First-principles data

With GGA-PBE, we obtain for Cu₂Si₂Ta₃ (I4/mmm, No. 139) a density of 11.60 g/cm³, an energy above competing phases of 107 meV/atom, a cohesive energy of 6.14 eV/atom and a states at Fermi level of 0.37 per eV per atom.

With r²SCAN, we obtain for Pd5PbTe2 (I4/mmm) a calculated band gap of 0.00 eV.

Calculations on TiNi2Si2 (I4/mmm) with r²SCAN yield a formation energy of -0.65 eV/atom.

Calculations on beta-Ag₂Te with r²SCAN yield a formation energy of -0.09 eV/atom. When Ag2Te (P21/c) is measured, the formation enthalpy is -37.2 kJ/mol (298 K).

Calculations on Cs2ZnRu(CN)6 (Fm-3m) with r2SCAN+rVV10 yield a bulk modulus of 65 GPa.

With r²SCAN, we obtain for NiSb₄V₃ (Cmcm, No. 63) a largest atomic moment of 2.16 μB, a magnetisation of 0.00 T, a size of the spin polarisation at Fermi level of 0.0 % and a lead of parallel spins over the best other order of -223 meV per magnetic atom.

Calculations on AgF₂ (P4₂/mnm, No. 136) with r²SCAN yield a largest atomic moment of 0.47 μB, a magnetisation of 0.00 T and a lead of parallel spins over the best other order of -34 meV per magnetic atom. As measured, AgF2 (orthorhombic, Pbca) has an ordered moment of 0.66 μB (for Ag, 4.2 K).

Calculations on B₄MoTh (Cmmm, No. 65) with r²SCAN yield a largest atomic moment of 0.21 μB, a magnetisation of 0.06 T, a size of the spin polarisation at Fermi level of 16 % and a lead of parallel spins over the best other order of 0.0 meV per magnetic atom.

Calculations on NO₃Tl (R3m, No. 160) with HSE yield a formation energy of -0.53 eV/atom. When NO3Tl (Pnma) is measured, the formation enthalpy is -58.01 kcal/mol, or -0.5031 eV/atom (298 K).

Calculations on BiI₂LiPo (P6₃mc, No. 186) with optB86b-vdW yield a density of 6.17 g/cm³ and an energy above competing phases of 28 meV/atom.

Calculations on K₄Se₃ (R3̄m, No. 166) with r2SCAN+rVV10 yield a volume of 34.1 Å³/atom.

With HSE, we obtain for AlBBaO₄ (P6₃, No. 173) a calculated least direct gap of 6.44 eV.